Computed values

We ran r²SCAN on an O atom (bonded to 3 In and 1 Ga; 2.52 Å from the defect) at an O vacancy holding one H (charge -1; as H on metal; the missing O was bonded to 1 In and 2 Ga; nearest metals Ga at 2.0 Å, In at 2.1 Å, Ga at 2.2 Å, Ga at 2.6 Å and Ga at 3.4 Å) in amorphous 2:3:1 indium-gallium-zinc oxide (remark: not checked against measurements; a learned potential made the glass; it may ionize in a larger cell; metals trap two of the electrons, and in HSE06 such forms are almost never as stable as charge +1; without the cell's charged background, about 0.2 eV higher per unit of positive charge; with the core hole its sign may differ) and found that its initial-state O 1s binding energy relative to the average for oxygen in the defect-free film is -0.15 eV and its initial-state O 1s core-level binding energy shift relative to the same atom in the defect-free structure is -0.21 eV.
When an O atom (bonded to 1 In and 2 Ga; 3.31 Å from the defect) at interstitial H (charge -1; as a hydroxyl; nearest metals Ga at 2.3 Å, Ga at 2.6 Å, In at 2.9 Å, Ga at 2.9 Å and Zn at 3.0 Å) in a-InGaZnO4 (cooling rate 270 K/ps) is calculated with r²SCAN (remark: not checked against measurements; a learned potential made the glass; metals trap two of the electrons, and in HSE06 such forms are almost never as stable as charge +1; includes a lasting rearrangement of the glass; without the cell's charged background, about 0.2 eV higher per unit of positive charge; with the core hole its sign may differ), the initial-state O 1s binding energy relative to the average for oxygen in the defect-free film is -0.03 eV and the initial-state O 1s core-level binding energy shift relative to the same atom in the defect-free structure is -0.16 eV.